DFT results

At the r²SCAN level, Be/Ge co-substituted wurtzite AlN with cation-site fractions of 12.5% Be and 12.5% Ge (stress-free, Al₃₆Be₆Ge₆N₄₈ SQS supercell, one configuration) (remark: the same calculation in r2SCAN+rVV10 missed its lab check) shows an optical permittivity perpendicular to c of 4.40 and an optical permittivity along c of 4.62. At the r²SCAN level, In-substituted wurtzite Al₀.₈₃Sc₀.₁₇N (2.08% cation-site substitution) (stress-free, Al₃₉Sc₈InN₄₈ SQS supercell, one configuration) (remark: the same calculation in r2SCAN+rVV10 missed its lab check) shows an optical permittivity perpendicular to c of 4.63 and an optical permittivity along c of 4.84. According to r2SCAN+rVV10, Mg/Hf co-substituted wurtzite Al₀.₆₇Sc₀.₃₃N with cation-site fractions of 8.33% Mg and 8.33% Hf (stress-free, Al₂₄Sc₁₆Hf₄Mg₄N₄₈ SQS supercell, one configuration) (remark: this method missed its lab check) has an optical permittivity perpendicular to c of 5.21 and an optical permittivity along c of 5.57. At the r²SCAN level, B-substituted wurtzite AlN (20.8% cation-site substitution) (stress-free, Al₃₈B₁₀N₄₈ SQS supercell, one configuration) (remark: the same calculation in r2SCAN+rVV10 missed its lab check) shows an optical permittivity perpendicular to c of 4.35 and an optical permittivity along c of 4.52. According to GGA-PBEsol, B-substituted wurtzite Al₀.₇₅Sc₀.₂₅N (8.33% cation-site substitution) ((0001) film, 0% epitaxial strain, one Al₃₂Sc₁₂B₄N₄₈ SQS supercell) (remark: the same calculation in r2SCAN+rVV10 missed its lab check) has an optical permittivity perpendicular to c of 5.34 and an optical permittivity along c of 5.58. At the r2SCAN+rVV10 level, La-substituted wurtzite Al₀.₆₇Sc₀.₃₃N (8.33% cation-site substitution) ((0001) film, -3% epitaxial strain, one Al₂₈Sc₁₆La₄N₄₈ SQS supercell) (remark: this method missed its lab check) shows an optical permittivity perpendicular to c of 5.49 and an optical permittivity along c of 5.59. At the r²SCAN level, Sr-substituted wurtzite Zn₀.₆₇Mg₀.₃₃O (4.17% cation-site substitution) (stress-free, Zn₃₀Mg₁₆Sr₂O₄₈ SQS supercell, one configuration) (remark: the same calculation in r2SCAN+rVV10 missed its lab check) shows an optical permittivity perpendicular to c of 3.62 and an optical permittivity along c of 3.68. According to r2SCAN+rVV10, In-substituted wurtzite GaN (8.33% cation-site substitution) ((0001) film, -2% epitaxial strain, one Ga₄₄In₄N₄₈ SQS supercell) (remark: this method missed its lab check) has an optical permittivity perpendicular to c of 5.39 and an optical permittivity along c of 5.73. At the GGA-PBEsol level, wurtzite Al0.67Sc0.33N with La on 16.7% of the cation sites ((0001) film at +2% biaxial strain, one quasi-random Al24Sc16La8N48 cell) (remark: the same calculation in r2SCAN+rVV10 missed its lab check) shows an optical permittivity perpendicular to c of 6.42 and an optical permittivity along c of 6.66. According to GGA-PBEsol, Mg/Ta co-substituted wurtzite GaN with cation-site fractions of 33.3% Mg and 16.7% Ta (stress-free, Ga₂₄Mg₁₆Ta₈N₄₈ SQS supercell, one configuration) (remark: the same calculation in r2SCAN+rVV10 missed its lab check) has an optical permittivity perpendicular to c of 6.07 and an optical permittivity along c of 6.44. According to HSE06, wurtzite GaN in which Be replaces 4.17% of the cations and O replaces 4.17% of the anions (stress-free, Ga₄₆Be₂N₄₆O₂ SQS supercell, one configuration) (remark: the same calculation in r2SCAN+rVV10 missed its lab check) has an optical permittivity perpendicular to c of 4.98 and an optical permittivity along c of 5.11. At the GGA-PBEsol level, Li/Nb co-substituted wurtzite GaN with cation-site fractions of 4.17% Li and 4.17% Nb (stress-free, Ga₄₄Li₂Nb₂N₄₈ SQS supercell, one configuration) (remark: the same calculation in r2SCAN+rVV10 missed its lab check) shows an optical permittivity perpendicular to c of 6.07 and an optical permittivity along c of 6.32. According to GGA-PBEsol, In-substituted wurtzite AlN (8.33% cation-site substitution) (stress-free, Al₄₄In₄N₄₈ SQS supercell, one configuration) (remark: the same calculation in r2SCAN+rVV10 missed its lab check) has an optical permittivity perpendicular to c of 4.76 and an optical permittivity along c of 4.99. According to r2SCAN+rVV10, wurtzite Al0.75Sc0.25N with Gd on 8.33% of the cation sites (stress-free, one quasi-random Al32Sc12Gd4N48 cell) (remark: this method missed its lab check) has an optical permittivity perpendicular to c of 5.11 and an optical permittivity along c of 5.28. At the LDA level, Sb-substituted wurtzite GaN (8.33% cation-site substitution) (stress-free, Ga₄₄Sb₄N₄₈ SQS supercell, one configuration) (remark: the same calculation in r2SCAN+rVV10 missed its lab check) shows an optical permittivity perpendicular to c of 6.55 and an optical permittivity along c of 6.89. At the GGA-PBEsol level, wurtzite Al0.75Sc0.25N with P on 8.33% of the anion sites (stress-free, one quasi-random Al36Sc12P4N44 cell) (remark: the same calculation in r2SCAN+rVV10 missed its lab check) shows an optical permittivity perpendicular to c of 5.82 and an optical permittivity along c of 6.35. At the r2SCAN+rVV10 level, Sc-substituted wurtzite GaN (50% cation-site substitution) ((0001) film, +1% epitaxial strain, one Ga₂₄Sc₂₄N₄₈ SQS supercell) (remark: this method missed its lab check) shows an optical permittivity perpendicular to c of 5.95 and an optical permittivity along c of 6.20. According to r2SCAN+rVV10, wurtzite Zn₀.₆₇Mg₀.₃₃O:Ga with 12.5% cation-site substitution and 6.25% of cation sites vacant for charge compensation (stress-free, Zn₂₃Mg₁₆Ga₆O₄₈ SQS supercell, one configuration) (remark: this method missed its lab check) has an optical permittivity perpendicular to c of 3.50 and an optical permittivity along c of 3.56. At the r2SCAN+rVV10 level, Sc-substituted wurtzite AlN (27.1% cation-site substitution) ((0001) film, +1% epitaxial strain, one Al₃₅Sc₁₃N₄₈ SQS supercell) (remark: this method missed its lab check) shows an optical permittivity perpendicular to c of 4.85 and an optical permittivity along c of 5.08. At the r²SCAN level, Dy-substituted wurtzite AlN (8.33% cation-site substitution) (stress-free, Al₄₄Dy₄N₄₈ SQS supercell, one configuration) (remark: the same calculation in r2SCAN+rVV10 missed its lab check) shows an optical permittivity perpendicular to c of 4.47 and an optical permittivity along c of 4.63. At the r²SCAN level, Sc-substituted wurtzite AlN (50% of all cation sites) with neighboring c-plane cation layers filled one by one (unstrained Al₂₄Sc₂₄N₄₈ supercell) (remark: the same calculation in r2SCAN+rVV10 missed its lab check) shows an optical permittivity perpendicular to c of 5.37 and an optical permittivity along c of 5.30. According to HSE06, wurtzite GaN with Zn on 4.17% of the cation sites and Ta on 2.08% of the cation sites (stress-free, one quasi-random Ga45Zn2TaN48 cell) (remark: the same calculation in r2SCAN+rVV10 missed its lab check) has an optical permittivity perpendicular to c of 5.17 and an optical permittivity along c of 5.33. According to GGA-PBEsol, wurtzite Al0.75Sc0.25N with La on 2.08% of the cation sites (stress-free, one quasi-random Al35Sc12LaN48 cell) (remark: the same calculation in r2SCAN+rVV10 missed its lab check) has an optical permittivity perpendicular to c of 5.36 and an optical permittivity along c of 5.59. According to LDA, wurtzite Al0.67Sc0.33N with Ti on 8.33% of the cation sites and C on 8.33% of the anion sites (stress-free, one quasi-random Al28Sc16Ti4C4N44 cell) (remark: the same calculation in r2SCAN+rVV10 missed its lab check) has an optical permittivity perpendicular to c of 6.08 and an optical permittivity along c of 6.56. At the r2SCAN+rVV10 level, wurtzite GaN with B on 16.7% of the cation sites ((0001) film at 0% biaxial strain, one quasi-random Ga40B8N48 cell) (remark: this method missed its lab check) shows an optical permittivity perpendicular to c of 5.35 and an optical permittivity along c of 5.60. According to GGA-PBEsol, wurtzite GaN in which Zn replaces 4.17% of the cations and O replaces 4.17% of the anions (stress-free, Ga₄₆Zn₂N₄₆O₂ SQS supercell, one configuration) (remark: the same calculation in r2SCAN+rVV10 missed its lab check) has an optical permittivity perpendicular to c of 5.83 and an optical permittivity along c of 6.02. According to LDA, wurtzite Al0.75Sc0.25N with Be on 12.5% of the cation sites and compensating vacancies on 4.17% of the N sites (stress-free, one quasi-random Al30Sc12Be6N46 cell) (remark: the same calculation in r2SCAN+rVV10 missed its lab check) has an optical permittivity perpendicular to c of 5.22 and an optical permittivity along c of 5.50. At the r²SCAN level, wurtzite AlN with Gd on 8.33% of the cation sites ((0001) film at +1% biaxial strain, one quasi-random Al44Gd4N48 cell) (remark: the same calculation in r2SCAN+rVV10 missed its lab check) shows an optical permittivity perpendicular to c of 4.53 and an optical permittivity along c of 4.67. According to r²SCAN, Ga/Lu co-substituted wurtzite AlN with cation-site fractions of 16.7% Ga and 16.7% Lu (stress-free, Al₃₂Ga₈Lu₈N₄₈ SQS supercell, one configuration) (remark: the same calculation in r2SCAN+rVV10 missed its lab check) has an optical permittivity perpendicular to c of 4.81 and an optical permittivity along c of 4.96. At the r2SCAN+rVV10 level, Y-substituted wurtzite Al₀.₈₃Sc₀.₁₇N (16.7% cation-site substitution) (stress-free, Al₃₂Sc₈Y₈N₄₈ SQS supercell, one configuration) (remark: this method missed its lab check) shows an optical permittivity perpendicular to c of 5.09 and an optical permittivity along c of 5.23. At the GGA-PBEsol level, Mg/Ti co-substituted wurtzite AlN with cation-site fractions of 16.7% Mg and 16.7% Ti ((0001) film, +3% epitaxial strain, one Al₃₂Mg₈Ti₈N₄₈ SQS supercell) (remark: the same calculation in r2SCAN+rVV10 missed its lab check) shows an optical permittivity perpendicular to c of 5.52 and an optical permittivity along c of 6.00. According to r2SCAN+rVV10, Be/Si co-substituted wurtzite AlN with cation-site fractions of 16.7% Be and 16.7% Si (stress-free, Al₃₂Be₈Si₈N₄₈ SQS supercell, one configuration) (remark: this method missed its lab check) has an optical permittivity perpendicular to c of 4.27 and an optical permittivity along c of 4.46.